bare Rh(111), surface Rh atom (bonded to 9 Rh, and to Zn of the adsorbate; level with the adsorbate-free surface's top heavy atom; one of 3 alike) beside reacted ZnMe2 (split into CH3Zn (on Rh) and CH3 (on Rh)), coverage 1.01 per nm² by r2SCAN+rVV10 (remark: other products may be lower) => smallest bonded Rh–Rh distance 2.65 Å, maximum bond distance r_max(Rh–Rh) 2.72 Å, Rh(surface)-Zn(adsorbate) bond distance 2.59 Å